compound  symmetry  theory  result
trigonal YbRu2O6  #162  DFT-r2SCAN  mean atoms-in-molecules (AIM) basin volume for Yb 12.8 Å³; mean atoms-in-molecules (AIM) basin volume for Ru 10.1 Å³; mean atoms-in-molecules (AIM) basin volume for O 12.6 Å³
triclinic BaFe(BO3)2  #2  r²SCAN+U  mean atoms-in-molecules (AIM) basin volume for Ba 24.0 Å³; mean atoms-in-molecules (AIM) basin volume for Fe 7.0 Å³; mean atoms-in-molecules (AIM) basin volume for B 1.7 Å³; mean atoms-in-molecules (AIM) basin volume for O 14.5 Å³
trigonal K3CaZn2F9  #164  DFT-r2SCAN  mean atoms-in-molecules (AIM) basin volume for K 18.9 Å³; mean atoms-in-molecules (AIM) basin volume for Ca 10.9 Å³; mean atoms-in-molecules (AIM) basin volume for Zn 8.4 Å³; mean atoms-in-molecules (AIM) basin volume for F 14.7 Å³
orthorhombic Y3GeS6  #36  DFT-r2SCAN  mean atoms-in-molecules (AIM) basin volume for Y 14.8 Å³; mean atoms-in-molecules (AIM) basin volume for Ge 16.8 Å³; mean atoms-in-molecules (AIM) basin volume for S 28.6 Å³
CdCl2-type cobalt chloride  #166  r²SCAN+U+rVV10  mean atoms-in-molecules (AIM) basin volume for Co 10.4 Å³; mean atoms-in-molecules (AIM) basin volume for Cl 26.1 Å³
tetragonal CrCo14Ni  #123  DFT-r2SCAN  mean atoms-in-molecules (AIM) basin volume for Cr 10.0 Å³; mean atoms-in-molecules (AIM) basin volume for Co 11.0 Å³; mean atoms-in-molecules (AIM) basin volume for Ni 11.1 Å³
monoclinic Ga4SiO8  #12  DFT-r2SCAN  mean atoms-in-molecules (AIM) basin volume for Ga 7.7 Å³; mean atoms-in-molecules (AIM) basin volume for Si 2.8 Å³; mean atoms-in-molecules (AIM) basin volume for O 12.8 Å³
tetragonal PtZnAl4  #141  DFT-r2SCAN  mean atoms-in-molecules (AIM) basin volume for Pt 39.2 Å³; mean atoms-in-molecules (AIM) basin volume for Zn 28.4 Å³; mean atoms-in-molecules (AIM) basin volume for Al 8.9 Å³
orthorhombic HfTiC  #59  DFT-r2SCAN  mean atoms-in-molecules (AIM) basin volume for Hf 20.3 Å³; mean atoms-in-molecules (AIM) basin volume for Ti 10.2 Å³; mean atoms-in-molecules (AIM) basin volume for C 14.0 Å³
tetragonal Pr2MgNi2  #127  DFT-r2SCAN  mean atoms-in-molecules (AIM) basin volume for Pr 23.1 Å³; mean atoms-in-molecules (AIM) basin volume for Mg 14.5 Å³; mean atoms-in-molecules (AIM) basin volume for Ni 25.1 Å³
cubic LaScIn2  #225  DFT-r2SCAN  mean atoms-in-molecules (AIM) basin volume for La 24.5 Å³; mean atoms-in-molecules (AIM) basin volume for Sc 15.1 Å³; mean atoms-in-molecules (AIM) basin volume for In 33.8 Å³
orthorhombic SrLa5Ag6  #65  DFT-r2SCAN  mean atoms-in-molecules (AIM) basin volume for Sr 20.4 Å³; mean atoms-in-molecules (AIM) basin volume for La 25.2 Å³; mean atoms-in-molecules (AIM) basin volume for Ag 31.6 Å³
tetragonal Ca4YSe5  #139  r²SCAN+rVV10  mean atoms-in-molecules (AIM) basin volume for Ca 13.6 Å³; mean atoms-in-molecules (AIM) basin volume for Y 16.5 Å³; mean atoms-in-molecules (AIM) basin volume for Se 36.1 Å³
orthorhombic LuThPd2  #38  DFT-r2SCAN  mean atoms-in-molecules (AIM) basin volume for Lu 16.0 Å³; mean atoms-in-molecules (AIM) basin volume for Th 23.3 Å³; mean atoms-in-molecules (AIM) basin volume for Pd 25.8 Å³
monoclinic CsCeI4  #15  r²SCAN+U  mean atoms-in-molecules (AIM) basin volume for Cs 41.4 Å³; mean atoms-in-molecules (AIM) basin volume for Ce 21.9 Å³; mean atoms-in-molecules (AIM) basin volume for I 51.6 Å³
monoclinic Ag3AuF6  #14  DFT-r2SCAN  mean atoms-in-molecules (AIM) basin volume for Ag 18.4 Å³; mean atoms-in-molecules (AIM) basin volume for Au 16.1 Å³; mean atoms-in-molecules (AIM) basin volume for F 13.0 Å³
NbRhZn  P-62m  DFT-r2SCAN  mean atoms-in-molecules (AIM) basin volume for Nb 14.1 Å³; mean atoms-in-molecules (AIM) basin volume for Rh 18.0 Å³; mean atoms-in-molecules (AIM) basin volume for Zn 13.0 Å³
CsBa2Al2F11  I4/mmm  DFT-r2SCAN  mean atoms-in-molecules (AIM) basin volume for Cs 35.5 Å³; mean atoms-in-molecules (AIM) basin volume for Ba 22.9 Å³; mean atoms-in-molecules (AIM) basin volume for Al 3.0 Å³; mean atoms-in-molecules (AIM) basin volume for F 14.7 Å³
orthorhombic Y11Co4In9  #65  DFT-r2SCAN  mean atoms-in-molecules (AIM) basin volume for Y 17.5 Å³; mean atoms-in-molecules (AIM) basin volume for Co 22.8 Å³; mean atoms-in-molecules (AIM) basin volume for In 32.3 Å³
rhombohedral Ag7SbTe6  #146  r²SCAN+rVV10  mean atoms-in-molecules (AIM) basin volume for Ag 20.7 Å³; mean atoms-in-molecules (AIM) basin volume for Sb 24.5 Å³; mean atoms-in-molecules (AIM) basin volume for Te 32.8 Å³
triclinic (O2)PbF5  #2  r²SCAN+rVV10  mean atoms-in-molecules (AIM) basin volume for Pb 12.9 Å³; mean atoms-in-molecules (AIM) basin volume for O 11.7 Å³; mean atoms-in-molecules (AIM) basin volume for F 15.6 Å³
MgZnGa6  P4/mmm  DFT-r2SCAN  mean atoms-in-molecules (AIM) basin volume for Mg 6.3 Å³; mean atoms-in-molecules (AIM) basin volume for Zn 15.2 Å³; mean atoms-in-molecules (AIM) basin volume for Ga 19.6 Å³
SrPdSb  I41md  r²SCAN+rVV10  mean atoms-in-molecules (AIM) basin volume for Sr 19.7 Å³; mean atoms-in-molecules (AIM) basin volume for Pd 27.4 Å³; mean atoms-in-molecules (AIM) basin volume for Sb 33.0 Å³
Pd7Cu2Ag3  Fmmm  DFT-r2SCAN  mean atoms-in-molecules (AIM) basin volume for Pd 15.8 Å³; mean atoms-in-molecules (AIM) basin volume for Cu 11.8 Å³; mean atoms-in-molecules (AIM) basin volume for Ag 15.1 Å³
V10Si6P  P-31m  DFT-r2SCAN  mean atoms-in-molecules (AIM) basin volume for V 10.2 Å³; mean atoms-in-molecules (AIM) basin volume for Si 16.7 Å³; mean atoms-in-molecules (AIM) basin volume for P 16.3 Å³
LaYInAl  F-43m  DFT-r2SCAN  mean atoms-in-molecules (AIM) basin volume for La 25.1 Å³; mean atoms-in-molecules (AIM) basin volume for Y 18.9 Å³; mean atoms-in-molecules (AIM) basin volume for In 33.5 Å³; mean atoms-in-molecules (AIM) basin volume for Al 31.4 Å³
tetragonal Y2CoRuSi2  #115  DFT-r2SCAN  mean atoms-in-molecules (AIM) basin volume for Y 16.9 Å³; mean atoms-in-molecules (AIM) basin volume for Co 13.7 Å³; mean atoms-in-molecules (AIM) basin volume for Ru 19.1 Å³; mean atoms-in-molecules (AIM) basin volume for Si 21.2 Å³
CaLa2ScTe4  P2/m  r²SCAN+rVV10  mean atoms-in-molecules (AIM) basin volume for Ca 14.1 Å³; mean atoms-in-molecules (AIM) basin volume for La 24.9 Å³; mean atoms-in-molecules (AIM) basin volume for Sc 13.3 Å³; mean atoms-in-molecules (AIM) basin volume for Te 42.4 Å³
La4Ti3O8S4  C2  DFT-r2SCAN  mean atoms-in-molecules (AIM) basin volume for La 18.5 Å³; mean atoms-in-molecules (AIM) basin volume for Ti 7.7 Å³; mean atoms-in-molecules (AIM) basin volume for O 13.3 Å³; mean atoms-in-molecules (AIM) basin volume for S 25.8 Å³
orthorhombic La4PtAu3  #25  DFT-r2SCAN  mean atoms-in-molecules (AIM) basin volume for La 23.2 Å³; mean atoms-in-molecules (AIM) basin volume for Pt 30.7 Å³; mean atoms-in-molecules (AIM) basin volume for Au 31.1 Å³
monoclinic Ba2CaCuMn2F14  #15  r²SCAN+U  mean atoms-in-molecules (AIM) basin volume for Ba 23.5 Å³; mean atoms-in-molecules (AIM) basin volume for Ca 11.2 Å³; mean atoms-in-molecules (AIM) basin volume for Cu 9.3 Å³; mean atoms-in-molecules (AIM) basin volume for Mn 7.5 Å³; mean atoms-in-molecules (AIM) basin volume for F 13.6 Å³
tetragonal SrY2Mg3  #123  DFT-r2SCAN  mean atoms-in-molecules (AIM) basin volume for Sr 24.8 Å³; mean atoms-in-molecules (AIM) basin volume for Y 24.8 Å³; mean atoms-in-molecules (AIM) basin volume for Mg 36.2 Å³